- Hf3SnO8 (No. 2): MACE-MPA-0 (machine-learned potential) V/N 14.2 A^3/atom
- Co2Ni2GeSi3 (No. 6): GFN1-xTB (tight binding) K_0 125 GPa
- Ga3AlP4 (No. 160): DFT (LDA) m_h* (harmonic average over directions) 0.226 m_e
- Sr2TiNbO6 (No. 123), (001) in-plane biaxial strain of +0.5%: DFT (PBEsol) (001) out-of-plane strain -0.260 %
- cubic BTO: PET-OMat-S (machine-learned potential) lowest optical phonon frequency at Γ (imaginary shown as negative) -254.5 cm⁻¹
- ScAl3N4 (No. 8), (100) in-plane biaxial strain of +2%: DFT (PBE) V/N 11.8 A^3/atom
- HfZr3Se8 (No. 121): DFT (PBEsol) V/N 23.3 A^3/atom
- TiB (titanium monoboride) (No. 62), (001) in-plane biaxial strain of +1%: DFT (PBEsol) longest Ti bond length in the first coordination shell 2.518 Å, (001) out-of-plane strain -0.389 %
- NaCr4F13 (No. 82): PBE+U heat of formation -2.84 eV/atom
- FeCoB2 (Pmn21), +3% biaxial strain in the (001) plane, other dimensions held: DFT (PBE) density of states N(E) averaged over approximately E_F ± 0.2 eV 0.611 states/eV per atom, spin polarisation near the Fermi level -66.38 %, maximum atom-resolved spin moment 1.311 μB
- Li7VO6 (No. 146): PET-OMat-S (machine-learned potential) K_0 94 GPa
- CrMnO4 (No. 65), +1.6% strain applied along the [001] axis: DFT (PBE) net magnetization 0.16 Bohr magnetons per atom [observed: unstrained Mn0.5Cr0.5O2 (alloy, orthorhombically distorted rutile, CaCl2 type, Pnnm): saturation moment per atom = 0.107 μB]
- ZrTi2TaSi8 (No. 21): DFT (PBE) V/N 14.9 A^3/atom
- OsFe3B8 (No. 38), cell parameters taken from OsRu3B8: DFT (r2SCAN) density of states N(E) averaged over approximately E_F ± 0.4 eV 0.336 states/eV per atom
- W3Mo5 (No. 12), shear strain of +6.75% between the [001] and [010] directions: PET-OMAD-S (machine-learned potential) strain energy per atom 24.72 meV/atom, shearing stress 7.633 GPa
- wurtzite AlN (P63mc), -1.5% biaxial strain in the (0001) plane: revPBE+D3(BJ) calculated E_g^dir 4.669 eV [observed: unstrained AlN (2H, P63mc): band gap = 6.2 eV (direct)]